| Formula | Symmetry | Case | Functional | Remark | Isotropic ²⁷Al HFCC [MHz] | ²⁷Al anisotropic hyperfine constant b (A∥ = a + 2b) [MHz] |
|---|---|---|---|---|---|---|
| α-alumina | R-3c | pair made of Ge on the Al site and a vacant Al site (Ge_{Al}–Va_{Al}), charge +1, spin 3/2, about C3 symmetry, nucleus: Al with 6 O at 1.82 to 2.00 Å, 1.93 Å from the atom with the most spin, mean of 3 alike | r²SCAN on HSE06 geometries | a state with opposed spins is lower; the ground state is unsure; the isotropic part lacks core polarization | -7.33 | 0.39 |
| wurtzite aluminum nitride | P63mc | pair made of a H interstitial defect and the N self-interstitial (H_{i}–N_{i}), charge -1, spin 1/2, about Cs symmetry, nucleus: Al with 4 N at 1.78 to 1.89 Å, 3.33 Å from the atom with the most spin | DD-PBE0 on HSE06 geometries | this charge is never the stable one; the isotropic part lacks core polarization | -4.11 | 1.95 |